DFT results

Crystal	Symmetry	System	Functional	Result
SrCoAsO2	P4/mmm	-	PET-OMat-S (machine-learned potential)	elastic tensor component C11 103.7 GPa; elastic tensor component C12 105.8 GPa; elastic tensor component C13 38.80 GPa; elastic tensor component C33 155.3 GPa; elastic tensor component C44 -34.37 GPa
ordered Ge1.5Si1.5N4	C2	+1% biaxial strain in the (010) plane	PET-OMat-S (machine-learned potential)	E_strained − E_unstrained 2.219 meV/atom; average in-plane stress (tensile positive) 3.265 GPa